Computed values

Q: What does DFT (r2SCAN) give for boron diffusing interstitially in WC (P-6m2, No. 187) (on the way B takes a site of C and pushes that atom out, at the highest saddle for diffusion within the (001) plane, B next to 1 C, host C displaced off the lattice sites)?
A: The shortest B-C distance is 1.61 Å, the distance of B from the nearest ideal C site (a vacated one) is 0.78 Å and the length of B's hop is 1.69 Å.

Task: estimate the hybrid DFT (HSE06) result for Sn on Hf's site next to interstitial Cu in monoclinic HfO2 (P21/c) (in its lowest form at each charge) (remark: the supercell may bias an open shell's anisotropy; not checked against measurements).
Answer: slope of the formation energy with tensile biaxial strain in the (001) plane (charge +2, Fermi level at the valence band top) -93 meV/% and slope of the formation energy with tensile strain under uniaxial stress along [100] (charge +2, Fermi level at the valence band top) -28 meV/%

Q: What does one-shot HSE06 on r²SCAN+rVV10 orbitals and geometries give for a free-standing (-111) film of 6 cation layers cut from monoclinic (P21/c) Hf0.5Zr0.5O2 (Hf and Zr in alternate planes, with 2 H2O taken up on each face, doped with 1 La for Hf and 1 interstitial H per 44 Å² cell, dopants in the middle layers) (remark: not checked against measurements; sensitive to the arrangement of H; the k-mesh can miss a band edge)?
A: The ionisation energy (face with the higher vacuum level before doping) is 6.72 eV, the ionisation energy (face with the lower vacuum level before doping) is 7.36 eV, the electron affinity (face with the higher vacuum level before doping) is 1.67 eV, the electron affinity (face with the lower vacuum level before doping) is 2.31 eV and the computed band gap (counting any surface states) is 5.05 eV.

Task: estimate the DFT (LDA) result for magnesium and tungsten co-doped AlN, hexagonal BN-like polymorph with planarity enforced, 6.25% and 2.08% of cation sites respectively (zero external stress, random alloy modelled by one Al44Mg3WN48 SQS) (remark: not checked against measurements).
Answer: lattice constant a 3.297 Å and lattice constant c 4.123 Å

Q: What does DFT (r2SCAN) give for a Zn atom (bonded to 4 O at 1.92 to 2.07 Å) in amorphous In-Ga-Zn oxide (In:Ga:Zn = 4:1:1) (defect-free, quenched sample 7) (remark: such values missed their lab check; a learned potential made the glass)?
A: The quadrupole coupling C_Q of ⁶⁷Zn is 19.6 MHz and the field-gradient asymmetry η is 0.75.

Task: estimate the DD-PBE0 on HSE06 geometries result for a substitutional chromium impurity at the gallium site in GaAs (charge -1, spin 2, about Cs symmetry, nucleus: Ga with 4 As at 2.44 to 2.47 Å, 3.99 Å from the atom with the most spin, mean of 4 alike).
Answer: net spin on the atom (in its Voronoi cell) 0.012 electrons

Task: estimate the DFT-PBEsol result for the band of the bend of CH bonded to two C and Ru (mixed with the C-C stretch of CH bonded to two C and Ru; the 2nd highest in wavenumber of 7 such; one mode per cell) at the reacting site after the step aniline → NHPh* + H* (aniline dissociates at a bond to H) on Ru(0001) (clean) (lateral cell size 1.0 nm²) (remark: not checked against measurements; the product may have lower forms).
Answer: infrared intensity (per cell, field normal to the surface) 0.3 km/mol

Task: estimate the r²SCAN+rVV10//rev-vdW-DF2 result for the reaction SiH3N(CH3)2* → SiH2N(CH3)2* + H* on Si-terminated IrSi(011) (axes b < a < c) precovered with 7.6 Cl per nm² (1.57 nm² cell) (remark: the same calculation in rev-vdW-DF2 missed its lab check on clean surfaces' barriers; the layer rearranges into a higher form than its reference, and a lower one may exist; it binds differently on the clean surface; the clean surface's value is doubtful).
Answer: energy of the transition state less that on the clean surface, both relative to the gas 1.62 eV

Task: estimate the DFT (r2SCAN) result for Nb on Zr's site next to Si on Zr's site in monoclinic ZrO2 (P21/c) (charge +1, C1 symmetry, local vibrational mode: the highest of 2, mainly a stretch of O-Si) (remark: its lab check passed, but had no case like this).
Answer: harmonic wavenumber 941 cm-1, harmonic wavenumber (³⁰Si in place of ²⁸Si at the defect's Si) 935 cm-1 and harmonic wavenumber (¹⁸O in place of ¹⁶O at an O 1.64 Å from the defect's Si) 904 cm-1

Q: What does hybrid DFT (HSE06) give for an O vacancy near the o-HfO2(100)/a-Al2O3 interface (5.8 Å into orthorhombic HfO2 from interface 2, site bonded to 3 Hf) (remark: one site in one model; a metastable level; this method missed its lab check)?
A: The vertical level above valence band of orthorhombic HfO2 (charge 0 to -1) is 6.23 eV, the relaxation energy after the vertical transition (charge 0 to -1) is 0.79 eV, the vertical level above valence band of orthorhombic HfO2 (charge -1 to 0) is 4.50 eV, the relaxation energy after the vertical transition (charge -1 to 0) is 0.94 eV and the mass-weighted displacement ΔQ between the charge states (0/-1) is 3.2 amu^½ Å.

Task: estimate the PBEsol ΔSCF on r²SCAN+rVV10 geometries result for an F atom (bonded to 2 In of the surface) of reacted F2 (split into 2 × F (on In)) on C-type (bixbyite) In2O3(111) without adsorbates (adsorbate coverage of 0.56 per nm²) (remark: its lab check passed, but had no case like this; other products may be lower).
Answer: core-level F 1s binding energy (from the vacuum level of the adsorbate-free surface, calibrated to one measured line) 688.82 eV

Q: What does DFT-PBEsol give for Ru2Al3 (I4/mmm, No. 139) (Os2Al3-type crystal, [100] shear loading on (010), cell otherwise free to relax) (remark: past the first instability in r2SCAN)?
A: The true shear stress (at 24.5% shear strain) is 24.6 GPa, the true shear stress (at 28% shear strain) is 26.3 GPa, the true shear stress (at 29.8% shear strain) is 26.8 GPa, the true shear stress (at 31.5% shear strain) is 26.6 GPa and the true shear stress (at 35% shear strain) is 19.0 GPa.